DFT results

| Crystal | Symmetry | Method | Result |
|---|---|---|---|
| Ba2TiGe2O8 | P4bm | G0W0 from r2SCAN | smallest vertical quasi-particle gap at the G₀W₀ level with an r²SCAN reference 6.35 eV; smallest vertical gap minus band gap by single-shot GW on r2SCAN orbitals 0.09 eV |
| PdGeS3 | Pbam | hybrid DFT (HSE06) | theoretical smallest direct band-gap energy E<sub>g</sub>,dir 2.69 eV |
| YGa<sub>3</sub>Ge | P-1 | DFT (r2SCAN) | heat of formation -0.46 eV atom⁻¹ |
| Ba<sub>8</sub>W<sub>8</sub>C<sub>15</sub> | P1 | r2SCAN+rVV10 | calculated density 7.32 g/cm³; E<sub>coh</sub> per atom 6.45 eV atom⁻¹; density of states at the Fermi level 0.247 per eV per atom |